Simulation summary

We ran DFT (PBEsol) on a neutral As vacancy in B4P2AsSb (P-4m2) (32-atom cell) and found that its total spin moment per cell is 0.998 μ_B and its maximum atom-resolved spin moment is 0.095 μ_B. We ran r2SCAN meta-GGA on Au substituting for Sn in SnAl4O7 (Pmn21) (1 in 4) and found that its total spin moment per cell is 1 μ_B and its maximum atom-resolved spin moment is 0.425 μ_B.